Computed values

Within r2SCAN, Be interstitial at the In-core 30° Shockley partial dislocation in indium monophosphide (space group F-43m) (Burgers vector 1/6⟨112⟩, line along ⟨110⟩, glide plane (111), core structure: glide set, with its core atoms paired along the line, one defect per 16.7 Å of line) is found to have a distance between beryllium and its closest atom in the bulk, charge +2 of 2.22 angstrom and a Löwdin charge of Be in the bulk, charge state +2 of 1.46 e.
Within r2SCAN, Be substituting for Al at the As core of a 30° Shockley partial in aluminium arsenide (space group F-43m) (Burgers vector 1/6⟨112⟩, line along ⟨110⟩, glide plane (111), core structure: glide set, with its core atoms paired along the line, one defect per 16.1 Å of line) is found to have a distance between Be and its closest neighboring atom at the core, charge -1 of 2.25 angstrom, a Löwdin charge on Be at the dislocation core in charge state -1 of 1.38 e, a core-centre distance of the minimum-energy site, charge -1 of 2.0 angstrom and a Voronoi excess volume, before segregation, of its most favourable core site at charge -1 of -0.8 %.